Calculated properties

Q: What does DLPNO-CCSD(T)/CBS//B3LYP-D4 plus ωB97M-V/SMD solvation give for the aqueous cleavage of the Ge-O bond of GeH3-OH by acid hydrolysis with H3O⁺ (3 further explicit waters, etchant at 1 mol/L, associative path) (remark: this method missed its lab check; the change with temperature is unreliable)?
A: The decadic logarithm of the Eyring–Polanyi rate per bond in s⁻¹ at 80 °C with etchant at 1 mol dm⁻³ is 5.8 and the decadic logarithm of the Eyring–Polanyi rate per bond in s⁻¹ at 160 °C with etchant at 1 mol dm⁻³ is 5.7.